Computed values

* BAl3P2As2 (Pmm2, orthorhombic): GFN1-xTB (tight binding) (remark: without LO-TO splitting) highest zone-center phonon 564 cm-1
* MgGeN2 (P3m1, trigonal): PET-OMat-S (machine-learned potential) (remark: without LO-TO splitting) highest zone-center phonon 787 cm-1